We ran r2SCAN+rVV10 on the reaction In* + F* + Htfac(g) → In(tfac)* + HF(g) (tfac = trifluoroacetylacetonate) at a top In atom (originally bonded to 3 O and 3 F) on F-covered bixbyite In2O3(111) with 3.4 F atoms per nm² (1.78 nm² supercell) (remark: not checked against measurements; a state may be metastable) and found that its energy change on ligand uptake is -0.26 eV.

We ran harmonic transition-state theory on r2SCAN+rVV10//rev-vdW-DF2 on the reaction HCOOH* → HCO* + OH* on Ru(0001) precovered with 5.9 CO per nm² (1.02 nm² cell) (remark: the same calculation in rev-vdW-DF2 missed its lab check on clean surfaces' barriers; an adsorbed state may be short-lived) and found that its log10 of the backward rate constant in site⁻¹ s⁻¹ at 300 °C and unit coverages is 4.3.

When In diffusion along the coincidence interface of Cu(111) with N-terminated TiN(111) (matched at 4:3 surface cells, rotated by 30°, TiN strained by -2.4% and -2.4%) is calculated with DFT-PBEsol (remark: the same calculation in r2SCAN missed its lab check; an idealized interface), the migration energy of the substitutional indium–copper vacancy complex along [-101] is 0.94 eV and the migration energy of the substitutional indium–copper vacancy complex along [1-21] is 0.94 eV.

We ran HSE06-D3(BJ)//r2SCAN+rVV10 on the etch step (*Si)GeH2(OH) + H(g) → *Si• + GeH3(OH)(g) (H• breaking the last Ge-Si back bond, from the Ge side) on Si(111), with one H on each top Si atom (1.15 nm² cell) (remark: this method missed its lab check on barriers; a lower path may exist; for an etchant aimed at that atom, though a free one may go elsewhere; semilocal DFT tends to lower or remove radicals' barriers) and found that its E_act (adsorbed reactants → TS) is 0.16 eV, its transition-state energy relative to the separated reactants is 0.14 eV, its reverse activation energy relative to the adsorbed products is 1.12 eV and its overall activation energy (maximum energy rise from any state to any later state, desorption included) is 0.34 eV.

We ran DFT-PBEsol on the band of the bend of OH bonded to three Hf (mixed with the twist of NH2 bonded to two Hf; the lower in wavenumber of 2 such; one mode per cell) at the reacting site after the step N-H* + HfCl4 → N-HfCl3* + HCl on aminated monoclinic HfO2(001) with 3.8 bridging NH2 and 3.8 bridging OH per nm² (1.1 nm² surface cell) (remark: not checked against measurements; the product may have lower forms) and found that its IR intensity per cell with the field normal to the surface is 1.4 km/mol.

When As on N's site next to F on N's site in wurtzite GaN (space group P63mc) (net spin 1 μB at charge +1 and 0 μB at charge 0) is calculated with DFT (r2SCAN) (remark: one charge is never the lowest (negative U); from an extrapolated curve; such barriers missed their lab check, and real ones can be far lower), the classical thermal barrier for hole capture from the 1D configuration-coordinate model, starting charge state 0 is 0.12 eV.

When a Ga atom (neighbours O at 1.79, 1.83, 1.85 and 1.90 Å; nearest metal Ga at 2.89 Å; 3.77 Å from the defect) at an O vacancy holding one H (charge 0; as H on metal; the missing O was bonded to 1 In and 2 Ga; nearest metals Ga at 1.7 Å, In at 1.9 Å, Ga at 2.3 Å, Ga at 3.3 Å and In at 3.4 Å) in amorphous In-Ga oxide (In:Ga = 1:5) is calculated with DFT (r2SCAN) (remark: a learned potential made the glass; this form is never the stable one in HSE06), the Ns↑ − Ns↓ in the atom's PAW sphere is 0.004 electrons, the α minus β p-electron population in the atom's PAW sphere is 0.004 electrons and the l = 2 spin population in the atom's PAW augmentation sphere is 0.001 electrons.

We ran ωB97M-V/SMD//B3LYP-D4 on the intermediate in the aqueous cleavage of the Ge-O bond of Ge(GeH3)3-OGeH3 (a cluster model of germanium's native oxide) by HF with H3O⁺ (3 further explicit waters, etchant at 1 mol/L, its parts already together, associative path; at this point: adduct) and found that its Ge-O WBO (bond to leaving group) is 0.20, its net atomic charge of the germanium centre from intrinsic atomic orbitals is 0.42 e, its IAO charge on the leaving O is -0.81 e and its Wiberg bond order of the new Ge–F bond is 0.39.